DFT results

When the (110) surface of DyAu2In (Fm-3m) (4.9 Å film) is calculated with SevenNet-l3i5 (machine-learned potential), the surface energy is 0.7 J/m2.
We ran r2SCAN meta-GGA on the Mg3Ca4(11-20) surface (R-3) (14.9 Å film) and found that its surface energy is 0.6 J/m2.
We ran HSE06 hybrid DFT on a Bi-on-vanadium substitution (site 1 of 3) in V3HfO8 (Pmmm) (1 in 9) (remark: doubtful: it includes the strain energy of another functional's geometry) and found that its substitution energy is 6.7 eV.
When the Zn5Pd4Zr(110) surface (P4/mmm) (6.5 Å film) is calculated with DFT (PBEsol), the work function is 4.6 eV.
We ran r2SCAN meta-GGA on a neutral O vacancy defect in SnRuBa2O6 (Fm-3m) (30-atom cell) and found that its density of states within about 0.4 eV of the Fermi level is 0.221 states/eV per atom, its spin polarisation near the Fermi level is -71.59 %, its net spin moment of the cell is 6.502 μB and its largest spin moment on one atom is 1.718 μB.
We ran r²SCAN+SOC on a neutral Ti vacancy defect (next to 4 Mo and 10 Ti) in MoTi4 (P-1) (30-atom cell) and found that its density of states within about 0.4 eV of the Fermi level is 1.284 states/eV per atom.
We ran PBEsol+DMFT on PdPt3Fe4 (P-1) and found that its largest lasting moment of a d shell in the paramagnet is 2.738 μB and its largest instantaneous moment of a d shell is 2.914 μB.
We ran DFT (PBEsol) on Zn4AuPt3 (P4/mmm) and found that its volume is 14 Å³/atom.
When the USbTe(100) surface (P4/nmm) (8.5 Å film) is calculated with r2SCAN meta-GGA, the net moment is 0.9 μB/atom.
When the HfSrP2(11-20) surface (R3m) (11.5 Å film) is calculated with SCAN+rVV10, the ionization energy is 3.5 eV.
When a two-dimensional structure of MoTaS2Se2 (P2/m) (1 layer) is calculated with rev-vdW-DF2 (remark: doubtful), the work function is 6.0 eV.
We ran DFT (PBEsol) on the Al3Ni2Pd(110) surface (P4/mmm) (8.2 Å film) and found that its surface energy is 1.6 J/m2.
When a neutral N vacancy defect in WTiK2N4 (I-4) (40-atom cell, from the pure elements) is calculated with PET-OMat-S (machine-learned potential), the defect formation energy is 2.3 eV.
We ran r2SCAN meta-GGA on ScY3La4O12 (P-1) (remark: doubtful: it includes the strain energy of another functional's geometry) and found that its energy of formation is -3.8 eV/atom.
We ran r2SCAN meta-GGA on a Ga-on-Cd substitution in ordered Cd0.25Hg0.75S0.25Te0.75 (Pmm2) (1 in 4) and found that its substitution energy is 0.7 eV.
When the (11-20) surface of Ba2MgAu (R3m) (19.0 Å film) is calculated with HISS (remark: doubtful: it includes the strain energy of another functional's geometry), the surface energy is 0.4 J/m2.